First-principles data

formula  space group  case  functional  remark  result
hydroxylated (0001) surface of α-Al2O3 at a bridging OH coverage of 15.3 nm⁻²  -  band of the bend of OH bonded to two Al (the 4th highest in wavenumber of 4 such; one mode per cell) at the reacting site after the step O-H* + MoCl5 → O-MoCl4* + HCl, 1.4 nm² cell  rev-vdW-DF2  such values missed their lab check in r2SCAN+rVV10; the product may have lower forms  vibrational frequency in the harmonic approximation 822 cm⁻¹
a-SiO2 (4.1 OH/nm²)  -  band of the symmetric Si-O stretch of O bonded to C and Si (mixed with the symmetric Si-O stretch of O bonded to two Si; motion of the slab's own bonds; one mode per cell) at the reacting site after the step O-H* + Si(nPr)(OMe)3 → O-Si(OMe)3* + C3H8, 1.5 nm² cell  rev-vdW-DF2  such values missed their lab check in r2SCAN+rVV10; one small patch, and a learned potential made the glass; the product may have lower forms; less sure, as it couples to atoms that were held  vibrational frequency in the harmonic approximation 608 cm⁻¹
otherwise H-saturated Si(110) surface  -  band of the symmetric Ge-H stretch of GeH3 bonded to Ge (mixed with the symmetric Ge-H stretch of GeH3 bonded to Si; one mode per cell) at the reacting site after the step Ge2H6(g) → GeH3* + GeH3* (at two bonded surface atoms (bare Si and bare Ge)), 1.3 nm² cell  rev-vdW-DF2  the product may have lower forms  vibrational frequency in the harmonic approximation 2034 cm⁻¹
amorphous Si3N4 with 4.3 NH2 and 4.3 NH per nm²  -  band of the rock of CH3 bonded to N (the 4th highest in wavenumber of 4 such; 5 modes per cell) at the reacting site after the step N-H* + Hf(NMe2)4 → N-Hf(NMe2)3* + HNMe2, 1.2 nm² cell  rev-vdW-DF2  such values missed their lab check in r2SCAN+rVV10; one small patch, and a learned potential made the glass; the product may have lower forms  intensity-weighted band centre (harmonic) 1057 cm⁻¹
a-InGaZnO4 (6.9 OH/nm²)  -  gain peak (mostly the O-H stretch of hydrogen-bonded OH bonded to In and Zr) in the infrared difference spectrum (after less before, reacting groups only, field normal to the surface, 20 cm-1 line width) of the step O-ZrCl3* + H2O → O-ZrCl2(OH)* + HCl (earlier: ZrCl4 binds at O-H and loses Cl as HCl), 1.2 nm² cell  r²SCAN+rVV10  such values missed their lab check in r2SCAN+rVV10; one small patch, and a learned potential made the glass; other bonds also changed, which the equation doesn't show; the product may have lower forms  vibrational frequency in the harmonic approximation 3041 cm⁻¹
polar orthorhombic HfO2  Pca2_1  carbon-yttrium pair (CO–YHf), charge 0, at a 4-fold site of O, C1 symmetry, local vibrational mode: the only one, mainly a stretch of O-C  HSE06 at r²SCAN's lattice  its lab check passed, but had no case like this  vibrational frequency in the harmonic approximation 963 cm⁻¹
bare Mo(110)  -  band of the in-plane vibration of H bonded to three Mo (mixed with the up-and-down vibration of H bonded to three Mo; the higher in wavenumber of 2 such; one mode per cell) at the reacting site after the step H2O → OH* + H* (H2O dissociates at a bond to H), 1.1 nm² cell  rev-vdW-DF2  such values missed their lab check in r2SCAN+rVV10; the product may have lower forms  vibrational frequency in the harmonic approximation 795 cm⁻¹
Ru(0001) with no preadsorbed species  -  band of the symmetric Ru-C stretch of CH2 bonded to three Ru (one mode per cell) at the reacting site after the step Me* → CH2* + H* (earlier: Me is adsorbed alone), 1.0 nm² cell  r²SCAN+rVV10  such values missed their lab check in r2SCAN+rVV10; the product may have lower forms  vibrational frequency in the harmonic approximation 549 cm⁻¹
4H-SiC  P6_3mc  beryllium-oxygen pair (Be_{Si}–O_{i}), 4H polytype, charge -1, Cs symmetry, local vibrational mode: the 3rd highest of 4, in a phonon gap  PBEsol at r²SCAN's lattice  its lab check passed, but had no case like this  vibrational frequency in the harmonic approximation 702 cm⁻¹
Rh(111) with no preadsorbed species  -  band of the W-Cl stretch of Cl bonded to Rh and W (mixed with the Rh-Cl stretch of Cl bonded to Rh and W; one mode per cell) at the reacting site after the step WCl5 → WCl4* + Cl*, 1.0 nm² cell  r²SCAN+rVV10  such values missed their lab check in r2SCAN+rVV10; the product may have lower forms  vibrational frequency in the harmonic approximation 303 cm⁻¹
zinc blende GaP  F-43m  phosphorus self-interstitial (P_{i}), charge -1, C2 symmetry, local vibrational mode: the highest of 4 found about its light atoms, mainly a stretch of P-P  HSE06 at r²SCAN's lattice  -  harmonic frequency calculated in the 64-atom host supercell with one k-point 526 cm⁻¹
zinc blende InP  -  magnesium-hydrogen pair (Mg_{In}–H_{i}), charge 0, C3v symmetry, local vibrational mode: the 3rd highest of 8, 2-fold degenerate  RPBE at r²SCAN's lattice  the cell may be too small  harmonic frequency calculated in the 64-atom host supercell with one k-point 359 cm⁻¹